Computed values

Crystal	Case	Method	Remark	Quadrupole coupling C_Q of ¹⁷O [MHz]
low-density amorphous InGaZnO₄ (5.53 g/cm³)	O atom (bonded to 1 In, 1 Ga and 2 Zn; 3.03 Å from the defect) at an O vacancy (charge 0; the missing O was bonded to 2 In and 1 Ga; nearest metals In at 1.5 Å, Ga at 1.7 Å, In at 2.5 Å, Zn at 3.2 Å and In at 3.5 Å)	LAK on r2SCAN geometries	such values missed their lab check; a learned potential made the glass	2.85